First-principles data

Cs2EuCl4 (I4/mmm) by r²SCAN+rVV10 → 300 K effective density of valence-band states N_V 1.7e+21 cm⁻³, energy offset ΔE to the next same-spin valence band 0.00 eV
Mn6O11F (Cm) by r²SCAN+U → 300 K effective density of valence-band states N_V 4.4e+19 cm⁻³, energy offset ΔE to the next same-spin valence band 0.96 eV, energy offset to the valence-band maximum of the other spin channel 0.79 eV
MgV2O2F6 (C2) by r²SCAN+U → 300 K effective density of valence-band states N_V 7.7e+20 cm⁻³, energy offset ΔE to the next same-spin valence band 0.08 eV, energy offset to the valence-band maximum of the other spin channel 1.94 eV
Zn₃Ni₂Mn₄O₁₂ (C2/c, #15) by r²SCAN+U → 300 K effective density of valence-band states N_V 2.9e+20 cm⁻³, energy offset ΔE to the next same-spin valence band 0.00 eV, energy offset to the valence-band maximum of the other spin channel 0.67 eV
FrCrBr₃ (C2/m, #12) by r²SCAN+U+rVV10 → 300 K effective density of valence-band states N_V 4.8e+20 cm⁻³, energy offset ΔE to the next same-spin valence band 1.05 eV, energy offset to the valence-band maximum of the other spin channel 0.12 eV
Tl3CrSb2Se6 (C2/m) by r²SCAN+rVV10 → 300 K effective density of valence-band states N_V 4.2e+18 cm⁻³, energy offset ΔE to the next same-spin valence band 0.21 eV, energy offset to the valence-band maximum of the other spin channel 0.26 eV
PbMo(BO₃)₂ (R-3, #148) by r²SCAN+U → 300 K effective density of valence-band states N_V 2.3e+20 cm⁻³, energy offset ΔE to the next same-spin valence band 0.19 eV, energy offset to the valence-band maximum of the other spin channel 1.00 eV
Na₃Cr₂PuS₆ (C2/m, #12) by r²SCAN → 300 K effective density of valence-band states N_V 1.4e+20 cm⁻³, energy offset ΔE to the next same-spin valence band 0.21 eV, energy offset to the valence-band maximum of the other spin channel 1.56 eV
NiSiF6 (R-3) by r²SCAN+U → 300 K effective density of valence-band states N_V 5.4e+20 cm⁻³, energy offset ΔE to the next same-spin valence band 0.08 eV, energy offset to the valence-band maximum of the other spin channel 0.38 eV
Mn₃(AsO₄)₂ (P2₁/c, #14) by r²SCAN+U → 300 K effective density of valence-band states N_V 2e+20 cm⁻³, energy offset ΔE to the next same-spin valence band 0.00 eV, energy offset to the valence-band maximum of the other spin channel 0.27 eV
NaMn₂H₂Si₃BO₁₁ (P-1, #2) by r²SCAN+U → 300 K effective density of valence-band states N_V 2.5e+20 cm⁻³, energy offset ΔE to the next same-spin valence band 0.07 eV, energy offset to the valence-band maximum of the other spin channel 1.79 eV
TlCoSbF₆ (P3, #143) by r²SCAN+U → 300 K effective density of valence-band states N_V 5.7e+20 cm⁻³, energy offset ΔE to the next same-spin valence band 0.21 eV, energy offset to the valence-band maximum of the other spin channel 0.39 eV
C₂₀H₂₂Cl₂CuN₂O₂ (P-1, #2) by r²SCAN+rVV10 → 300 K effective density of valence-band states N_V 1.6e+20 cm⁻³, energy offset ΔE to the next same-spin valence band 0.12 eV, energy offset to the valence-band maximum of the other spin channel 0.08 eV
AcCrGeO6 (P-31c) by r²SCAN+U → 300 K effective density of valence-band states N_V 3.9e+20 cm⁻³, energy offset ΔE to the next same-spin valence band 0.00 eV, energy offset to the valence-band maximum of the other spin channel 0.65 eV
NaUVO₅ (C2/c, #15) by r²SCAN+U → 300 K effective density of valence-band states N_V 8.8e+20 cm⁻³, energy offset ΔE to the next same-spin valence band 0.00 eV, energy offset to the valence-band maximum of the other spin channel 2.50 eV
Na2Pu2O7 (C2/m) by r²SCAN → 300 K effective density of valence-band states N_V 2e+20 cm⁻³, energy offset ΔE to the next same-spin valence band 0.09 eV, energy offset to the valence-band maximum of the other spin channel 0.94 eV